Calculations on ThPd (Pnma) with r2SCAN meta-GGA yield a mean atoms-in-molecules (AIM) basin volume for Th of 24.4 Å3 and a mean atoms-in-molecules (AIM) basin volume for Pd of 24.5 Å3.
Calculations on NiCu2F9 (C2) with r2SCAN+U yield a maximum local spin magnetic moment μ_spin within a sphere of 2.12 μB.
With r2SCAN+U, we obtain for KNiPaO4 (Imma) a magnitude of CQ(Ni) of 22.5 MHz and a max. NQR freq. (Ni) of 11.3 MHz.
Calculations on Pd2CoSc3 (P4/mmm) with r2SCAN meta-GGA yield a magnetization M of 0.00 μB per atom.
With r2SCAN+U, we obtain for MgFe2O2(BO3) (Pbam) an elastic stiffness constant C11 of 315 GPa, an elastic stiffness constant C12 of 114 GPa, an elastic stiffness constant C13 of 103 GPa, an elastic stiffness constant C22 of 355 GPa, an elastic stiffness constant C23 of 101 GPa and an elastic stiffness constant C33 of 264 GPa.
With r2SCAN+U+rVV10, we obtain for InFeO2Cl2 (Pmm2) an in-plane conduction-band effective mass of 5.2 m_e, an electron density-of-states effective mass of 12 m_e, an effective density of states at the conduction band edge at 300 K of 1.1e+21 per cm³, an energy offset of the next same-spin conduction band of 0.09 eV, a valence-band hole effective mass of 3.8 m_e and an in-plane hole effective mass of 3.0 m_e.
Calculations on InMg2SbO6 (R3) with GW (G0W0@r2SCAN) yield a calculated smallest direct gap of 4.90 eV, a spectral weight of the quasiparticle peak at the VBM of 0.78, a quasi-particle pole strength at the conduction band bottom of 0.83, a calculated SOC-corrected band gap of 4.79 eV and a calculated smallest same-k valence-to-conduction gap with SOC of 4.90 eV.
Calculations on Pb2LiCsBr6 (R3) with r2SCAN shifted to the HSE06 gap + SOC yield a calculated onset–gap separation (E_onset − E_gap) of 0.09 eV, an energy at which direct absorption first reaches 10 per micrometre of 3.00 eV, a direct optical absorption coefficient α at λ = 589 nm of 0.00 per μm and an ideal solar cell efficiency η (thickness L = 0.5 μm, direct absorption) of 13.3 %.
Calculations on Li5Ce5Si4N12 (P-4b2) with r2SCAN meta-GGA yield a spin splitting between the valence band edges of 2.42 eV and an opposite-spin conduction band edge above the CBM of 0.24 eV.
Calculations on PuCo2Br8 (C2/m) with r2SCAN+U+rVV10 yield an avg. Bader charge (Co) of 1.06 e, an avg. Bader charge (Pu) of 2.05 e and an avg. Bader charge (Br) of -0.52 e.
With r2SCAN meta-GGA, we obtain for GaIrRhFe (F-43m) a formation enthalpy of -0.46 eV/atom.
Calculations on PtPdRhTa (I-4m2) with r2SCAN meta-GGA yield a CIELAB lightness L* of 77, a color coordinate a* of 0.00, a CIELAB b* of -1 and a CIELAB chroma C* of 1.
Calculations on Ir3Mg3Si8 (F-43m) with r2SCAN meta-GGA yield a formation enthalpy of -0.48 eV/atom.
Calculations on Rh5In4Ga (P4/mmm) with r2SCAN meta-GGA yield a formation enthalpy of -0.55 eV/atom.
With r2SCAN meta-GGA, we obtain for InTaHf2 (P4/mmm) a modulus of rigidity of 43.8 GPa, a modulus of elasticity of 117 GPa, a Poisson's ratio of 0.34, a density ρ of 13 g/cm^3, a bulk modulus B of 122 GPa and an elastic anisotropy index Aᵁ of 6.7.
With r2SCAN meta-GGA, we obtain for Os4SmB4 (P42/n) a smallest boron–boron separation d_min of 1.77 Å, a minimum osmium–boron bond distance d_min of 2.12 Å and a minimum samarium–boron bond distance d_min of 2.91 Å.